Calculated properties

When ZnNi3O4 (space group Cmmm) is calculated with r²SCAN+U, the ΔEf is -1.32 eV per atom.